Computed values

compound & functional & V/N [A^3/atom] \\
\hline
trirutile-type MgBi$_{2}$O$_{6}$ & r2SCAN+SOC & 13 \\